Computed values

* PdRhLaSi2 (I-4m2, #119), neutral antisite Rh on the Si sublattice (Rh(Si)), 25-atom cell, from the pure elements: r²SCAN defect formation energy 0.7 eV
* TiPd12Sn3 (P4/mmm), neutral Pd vacancy (site 5 of 5), 32-atom cell, from the pure elements: r2SCAN+D3(BJ)-ATM (remark: doubtful: it includes the strain energy of another functional's geometry) defect formation energy 1.3 eV
* Zr2ScMg3 (C2/m, #12), neutral antisite Sc on the Zr sublattice (Sc(Zr)) (next to 5 Mg, 1 Sc and 6 Zr), 36-atom cell, from the pure elements: r²SCAN defect formation energy 0.0 eV
* TaKN2 (I-42d, #122): GGA-PBEsol minimum optical phonon frequency ω_min at the Γ point (imaginary modes negative) 78.87 cm-1